{"compound": "Pd2ZnIn", "space_group": "Fm-3m", "system": "neutral missing zinc atom (VZn), 32-atom cell, from the pure elements", "method": "PET-OMAD-S (machine-learned potential)", "E_form [eV]": 1.30}
{"compound": "ZrPt5As", "space_group": "P4/mmm", "system": "neutral interstitial platinum (Pt_i), 28-atom cell, from the pure elements", "method": "DFT-r2SCAN", "E_form [eV]": 2.42}